Computed values

Task: estimate the DFT-r2SCAN result for Ga_Hf point defect close to the interface of amorphous HfO$_{2}$ on amorphous InGa$_{3}$Zn$_{2}$O$_{8}$ (1.9 Å into the amorphous HfO2 from interface 1, at a site bonded to 6 O) (remark: one site in one model; a metastable level in HSE06; the same calculation in HSE06 missed its lab check).
Answer: (0/-1) charge transition level above the VBM of amorphous InGa$_{3}$Zn$_{2}$O$_{8}$ 0.80 eV